r²SCAN gives Ni3Pt2O7 in P-1 a shear modulus of 62 GPa and an elastic modulus of 162 GPa.
r2SCAN+rVV10 predicts that HfInS₅Sb in #11 has a calculated energy gap of 0.89 eV.
r2SCAN+DMFT at 600 K with a fixed double counting, paramagnetic gives K3MgHf2Ti2Te10 in P-1 (double counting: fixed, bands: r2scan, kelvin: 600) a paramagnetic DMFT band gap of 0.0 eV, a largest long-lived local moment along one axis in paramagnetic DMFT of 0.50 μ_B and a largest DMFT instantaneous on-site magnetic moment (z component) of 1.50 μ_B.
G0W0@r2SCAN, before the exciton gives AlO₄V in #82 a calculated Eg (G0W0, no excitonic correction) of 6.52 eV.